Simulation summary

bulk InAs (F-43m) in which Se substitutes for 6.25% of the As (N_Se = 1.1×10²¹ cm⁻³) (neutral dopant in a periodic supercell, lattice parameters fixed at undoped r2SCAN+rVV10 values, -43m site symmetry) was studied in DFT (r2SCAN) (remark: not checked against measurements), where its avg. NN bond length at the Se atom equals 2.732 angstrom, its Se offset from the regular lattice position equals 0.00 angstrom and its mean nearest-neighbour distance at the substitution site in the pristine host equals 2.634 angstrom.